{"formula": "CsNa2I3", "sg": "Immm", "xc": "r2SCAN+rVV10", "mean net atomic charge of Cs from Bader analysis [e]": 0.83, "mean net atomic charge of Na from Bader analysis [e]": 0.86, "mean net atomic charge of I from Bader analysis [e]": -0.85}
{"formula": "Ag3TeI", "sg": "R3", "xc": "r2SCAN+rVV10", "mean net atomic charge of Ag from Bader analysis [e]": 0.22, "mean net atomic charge of Te from Bader analysis [e]": -0.29, "mean net atomic charge of I from Bader analysis [e]": -0.36}
{"formula": "HfZrPdAg", "sg": "P4mm", "xc": "r²SCAN", "mean net atomic charge of Hf from Bader analysis [e]": 1.02, "mean net atomic charge of Zr from Bader analysis [e]": 0.82, "mean net atomic charge of Pd from Bader analysis [e]": -1.05, "mean net atomic charge of Ag from Bader analysis [e]": -0.66}
{"formula": "Pb3Yb4O12", "sg": "P-1", "xc": "r²SCAN", "mean net atomic charge of Pb from Bader analysis [e]": 2.13, "mean net atomic charge of Yb from Bader analysis [e]": 2.17, "mean net atomic charge of O from Bader analysis [e]": -1.26}
{"formula": "YCuTe2", "sg": "Pnma", "xc": "r2SCAN+rVV10", "mean net atomic charge of Y from Bader analysis [e]": 1.82, "mean net atomic charge of Cu from Bader analysis [e]": 0.17, "mean net atomic charge of Te from Bader analysis [e]": -0.99}
{"formula": "U3Pt4Ga2", "sg": "C2/m", "xc": "r²SCAN", "mean net atomic charge of U from Bader analysis [e]": 1.56, "mean net atomic charge of Pt from Bader analysis [e]": -1.30, "mean net atomic charge of Ga from Bader analysis [e]": 0.25}
{"formula": "La2PdPtSi4", "sg": "Amm2", "xc": "r²SCAN", "mean net atomic charge of La from Bader analysis [e]": 1.54, "mean net atomic charge of Pd from Bader analysis [e]": -1.18, "mean net atomic charge of Pt from Bader analysis [e]": -1.88, "mean net atomic charge of Si from Bader analysis [e]": -0.01}
{"formula": "La3Ni2Sn7", "sg": "Cmmm", "xc": "r²SCAN", "mean net atomic charge of La from Bader analysis [e]": 1.41, "mean net atomic charge of Ni from Bader analysis [e]": -0.58, "mean net atomic charge of Sn from Bader analysis [e]": -0.44}
{"formula": "Ce3NiSiS7", "sg": "P63", "xc": "r²SCAN", "mean net atomic charge of Ce from Bader analysis [e]": 1.90, "mean net atomic charge of Ni from Bader analysis [e]": 0.35, "mean net atomic charge of Si from Bader analysis [e]": 2.71, "mean net atomic charge of S from Bader analysis [e]": -1.25}
{"formula": "Ti8GeSb2", "sg": "C2/m", "xc": "r²SCAN", "mean net atomic charge of Ti from Bader analysis [e]": 0.59, "mean net atomic charge of Ge from Bader analysis [e]": -1.61, "mean net atomic charge of Sb from Bader analysis [e]": -1.57}
{"formula": "Li2MnUSe4", "sg": "P2/m", "xc": "r²SCAN", "mean net atomic charge of Li from Bader analysis [e]": 0.91, "mean net atomic charge of Mn from Bader analysis [e]": 1.20, "mean net atomic charge of U from Bader analysis [e]": 1.96, "mean net atomic charge of Se from Bader analysis [e]": -1.24}
{"formula": "Tl4PoBr2", "sg": "I-42d", "xc": "r2SCAN+rVV10", "mean net atomic charge of Tl from Bader analysis [e]": 0.51, "mean net atomic charge of Po from Bader analysis [e]": -0.68, "mean net atomic charge of Br from Bader analysis [e]": -0.68}